formula & symmetry & system & theory & remark & result & experiment \\
\hline
Al2In2SnO8 & C2/m & - & r2SCAN & - & average ε_∞ 3.366; mean long-wavelength refractive index 1.835 & - \\
tin bismuth telluride Sn2Bi2Te5 & Cm & - & HSE06 & - & formation energy per atom -0.22 eV atom⁻¹ & - \\
tantalum vanadium iridium oxide TaVIr2O8 & Immm & +0.5% biaxial strain in the (001) plane & PET-OMat-S (machine-learned potential) & without LO-TO splitting & top zone-centre optical mode 789 1/cm & - \\
Cu2CdSnSe2Te2 & Fmm2 & - & PBEsol+D3(BJ) & doubtful: it includes the strain energy of another functional's geometry & formation energy per atom -0.15 eV atom⁻¹ & - \\
cesium rubidium cadmium arsenide CsRbCd2As2 & P4mm & - & LDA & doubtful: it includes the strain energy of another functional's geometry & formation energy per atom -0.41 eV atom⁻¹ & - \\
Be4Si3CN8 & C2 & -2.4% uniaxial strain along [001] & r2SCAN & - & volume 8.0 Å3/atom & - \\
Ga-Al compound Ga2Al3 & R-3m & - & LDA & - & volume 16.2 Å3/atom & - \\
cesium aluminum telluride CsAlTe2 & C2/c & - & AFQMC & - & atomisation energy per atom 3.274 eV atom⁻¹ & - \\
Cd2MgZnS2Se2 & Pm & - & r2SCAN & - & volume 24.8 Å3/atom & - \\
cesium tin mercury bromide Cs2SnHgBr6 & R-3 & +2.4% biaxial strain in the (0001) plane & r2SCAN & - & calculated direct band gap 1.220 eV & - \\
SiIn & Amm2 & - & PBEsol & - & formation energy per atom 0.28 eV atom⁻¹ & - \\
Mg-La compound MgLa2 & Cmcm & +0.5% biaxial strain in the (001) plane & r²SCAN+D3(BJ) & - & near-Fermi-level density of states (DOS, window half-width ≈ 0.2 eV) 1.110 states/eV per atom & - \\
BaScS2F & P4/mmm & - & r2SCAN & - & CBM effective mass 0.39 m_0 & - \\
BeZnGe2N4 & I-4 & at 3 GPa & r²SCAN+D3(BJ)+SOC & - & volume 10.0 Å3/atom & - \\
InGa3P3Bi & R3m & - & r2SCAN & - & volumetric mass density 5.361 g/cc; mean nearest-neighbour (NN) spacing 2.430 Å; unit cell dimension a 3.776 Å; unit-cell edge length c 47.09 Å; ⟨d_NN⟩ (Bi site, 4-fold coordination) 3.502 Å & - \\
cesium magnesium zinc arsenide CsMg2Zn2As3 & Pmmm & - & r2SCAN & - & m_h* (harmonic average over directions) 0.314 m_0 & - \\
Ti4NbS5Se5 & P3m1 & - & r2SCAN & doubtful: it includes the strain energy of another functional's geometry & formation energy per atom -1.34 eV atom⁻¹ & - \\
Ag3VO4 & Imm2 & - & PBEsol & - & near-Fermi-level density of states (DOS, window half-width ≈ 0.2 eV) 0.291 states/eV per atom & - \\
Sc-Cr compound Sc5Cr & Cmmm & - & r2SCAN & not the ground state & volume 23.0 Å3/atom & - \\
Ta-Ni compound Ta4Ni3 & P6/mmm & - & SCAN & - & near-Fermi-level density of states (DOS, window half-width ≈ 0.2 eV) 0.863 states/eV per atom & - \\
Sc-Zn-In compound ScZnIn & F-43m & - & HSE12s & - & volume 21.7 Å3/atom & - \\
Be3Zn2S5 & R3m & - & PBEsol & without LO-TO splitting & top zone-centre optical mode 631 1/cm & - \\
calcium chromium oxide CaCrO4 & I41/amd & at 5 GPa & PBEsol & - & unit cell dimension a 7.074 Å; unit-cell edge length c 6.141 Å; volumetric mass density 3.373 g/cc; mean nearest-neighbour (NN) spacing 1.748 Å; minimum first-shell distance around Cr 1.638 Å; maximum first-shell Cr–neighbour separation r_max 1.638 Å & CaCrO4 (I41/amd) at ambient pressure: density 3.12 g/cm³; CaCrO4 (chromatite, I41/amd) at ambient pressure: a = 7.242, c = 6.29 Å \\
InGaAl2P2Sb2 & P2 & - & PBEsol+D3(BJ)+SOC & - & bulk modulus 67 GPa & - \\
ZrWIr6 & P-6m2 & - & HSE06 & - & near-Fermi-level density of states (DOS, window half-width ≈ 0.2 eV) 0.290 states/eV per atom & - \\
Pt-Cu compound PtCu3 & Cmmm & - & HISS & - & calculated band gap E_g 0.00 eV & PtCu3 (disordered fcc (A1), Fm-3m): band gap 0 eV (metallic, no gap) \\
Cu-Zn-In compound CuZnIn2 & P63/mmc & - & PBEsol & - & volume 19.3 Å3/atom & - \\
Na2K & P63/mmc & - & PET-OMAD-S (machine-learned potential) & - & bulk modulus 6 GPa & - \\
Mg-Li-Ni compound Mg2LiNi & P4/mmm & - & LDA & - & near-Fermi-level density of states (DOS, window half-width ≈ 0.2 eV) 0.554 states/eV per atom & - \\
pyrite PtP2 & - & - & optB86b-vdW & doubtful: it includes the strain energy of another functional's geometry & formation energy per atom -0.71 eV atom⁻¹ & - \\
scandium indium nitride Sc4In3N7 & R3m & -1.5% uniaxial strain along [0001] & PET-OMat-S+D3(BJ) (machine-learned potential) & - & volume 11.7 Å3/atom & - \\
Ta-Ag-Ni-Cu compound TaAgNiCu & I-4m2 & on the lattice of TaRhNiCu & r2SCAN & - & mean nearest-neighbour (NN) spacing 2.637 Å; ⟨d_NN⟩ (Ag site, 12-fold coordination) 2.657 Å & - \\